Simulation summary

Task: estimate the PBEsol on HSE06 geometries result for Mo substituting for In in bixbyite In2O3 [Ia-3, #206] (charge +2, spin 1/2, on the In site with 6 O at a mean 2.19 Å, about C2 symmetry, nucleus: In with 6 O at 2.16 to 2.31 Å, 3.82 Å from the atom with the most spin, mean of 2 alike).
Answer: CQ(¹¹⁵In) 168 MHz and site spin magnetisation (Voronoi-cell integration) 0.001 electrons